Zn adatom on a freestanding 2H-MoS2 monolayer by DFT-HSE06 (remark: not checked against measurements) -> charge-neutral formation energy, hcp Zn reference 1.15 eV
Ag_Pd in free-standing monolayer penta-PdS2 by DFT-HSE06 (remark: a hybrid suits the metal reservoir poorly; not checked against measurements) -> formation energy when neutral (from fcc Ag and fcc Pd) 1.78 eV
substitutional F at the Se site in a freestanding 2H-WSe2 monolayer under a tensile biaxial strain of 4% by r²SCAN+rVV10 (remark: not checked against measurements) -> neutral defect formation energy referenced to F2 gas and solid Se -0.34 eV
substitutional P at the S site in a freestanding 2H-WS2 monolayer under a tensile biaxial strain of 4% by rev-vdW-DF2 (remark: a lower bound, as the guest's own compounds aren't counted; not checked against measurements) -> zero-charge formation energy under tungsten-rich conditions, with phosphorus from black phosphorus 0.51 eV, zero-charge formation energy under sulfur-rich conditions, with phosphorus from black phosphorus 1.68 eV